DFT results

formula	symmetry	system	functional	remark	result
hexagonal Mn3Ir	No. 194	under biaxial strain of +2.4% in the (10-10) plane, other dimensions fixed	PET-OMAD-S (machine-learned potential)	-	strain energy E_s 26.49 meV atom⁻¹; mean biaxial stress (tension positive) 14.86 GPa
trigonal LuF3	No. 164	(0001) in-plane biaxial strain of +1.2%	DFT-PBE	-	strain energy E_s 1.933 meV atom⁻¹; mean biaxial stress (tension positive) 2.482 GPa
monoclinic Sn3GeSi2N8	No. 6	(100) in-plane biaxial strain of -0.75%	PET-OMAD-S+D3(BJ) (machine-learned potential)	-	strain energy E_s 1.306 meV atom⁻¹; mean biaxial stress (tension positive) -2.147 GPa
high quartz (SiO2)	-	(0001) in-plane biaxial strain of -2%	DFT-PBE	-	strain energy E_s 5.333 meV atom⁻¹; mean biaxial stress (tension positive) -2.868 GPa
orthorhombic HfZr2NbO8	No. 25	under biaxial strain of +3.6% in the (001) plane, other dimensions fixed	PET-OMat-S (machine-learned potential)	-	strain energy E_s 47.24 meV atom⁻¹; mean biaxial stress (tension positive) 17.23 GPa
monoclinic Sn2GeSi5	No. 6	under biaxial strain of +4.5% in the (100) plane, other dimensions fixed	DFT (LDA)	-	strain energy E_s 47.59 meV atom⁻¹; mean biaxial stress (tension positive) 6.589 GPa
orthorhombic GeSi3	No. 63	+3% [001] uniaxial strain	MACE-MPA-0 (machine-learned potential)	-	strain energy E_s 6.954 meV atom⁻¹; uniaxial stress (tension positive) 3.476 GPa
rhombohedral KYS2	No. 166	under biaxial strain of +3% in the (0001) plane, other dimensions fixed	PET-OMat-S (machine-learned potential)	-	strain energy E_s 15.91 meV atom⁻¹; mean biaxial stress (tension positive) 3.063 GPa
rhombohedral NiAgAl2	No. 160	(0001) in-plane biaxial strain of -1.5%	MACE-MPA-0 (machine-learned potential)	-	strain energy E_s 3.787 meV atom⁻¹; mean biaxial stress (tension positive) -2.793 GPa
monoclinic In2GaN3	No. 8	+2.4% [001] uniaxial strain	PET-MAD-S 1.6+D3(BJ) (machine-learned potential)	-	strain energy E_s 4.281 meV atom⁻¹; uniaxial stress (tension positive) 4.170 GPa
ilmenite-type MnSnO3	R-3	+0.75% shear strain between [11-20] and [0001]	rigid-ion Morse (force field)	not the ground state	strain energy E_s 0.110 meV atom⁻¹; shear stress 0.385 GPa
hexagonal Cu2TeSe	No. 187	(0001) in-plane biaxial strain of -3%	MACE-MPA-0 (machine-learned potential)	doubtful: it relaxed to a cell whose proportions differ from the given one's by over 8%	strain energy E_s 7.770 meV atom⁻¹; mean biaxial stress (tension positive) -2.177 GPa
W3MoGeSi7	Imm2	+2.4% biaxial strain in the (001) plane	DFT-PBEsol	doubtful	strain energy E_s 23.40 meV atom⁻¹
w-BN	-	(11-20) in-plane biaxial strain of -2%	DFT-PBEsol	-	strain energy E_s 16.29 meV atom⁻¹; mean biaxial stress (tension positive) -22.41 GPa
Sn3S5Se	P3m1	-3% uniaxial strain along [0001]	SevenNet-l3i5+D3(BJ) (machine-learned potential)	-	strain energy E_s 2.076 meV atom⁻¹; uniaxial stress (tension positive) -1.020 GPa
monoclinic WCrB8	No. 12	under biaxial strain of +2.4% in the (010) plane, other dimensions fixed	PET-OMat-S (machine-learned potential)	-	strain energy E_s 21.65 meV atom⁻¹; mean biaxial stress (tension positive) 16.94 GPa